Computed values

| Formula | Case | Method | Remark | C_Q (e²qQ/h) of ²H [MHz] | Electric field gradient asymmetry parameter |
|---|---|---|---|---|---|
| amorphous InGaZnO4 | H atom (of a hydroxyl; nearest O at 0.992 and 1.77 Å; its O has Ga at 1.88 Å (which has 4 O), Zn at 2.06 Å (5 O)) at interstitial H (charge +1; as a hydroxyl; nearest metals Zn at 2.3 Å, Ga at 2.4 Å, Zn at 2.8 Å, In at 3.0 Å and Ga at 3.1 Å) | r2SCAN | such values missed their lab check, which had only other elements; a learned potential made the glass; the structure isn't a minimum in HSE06; includes a lasting rearrangement of the glass | 0.218 | 0.03 |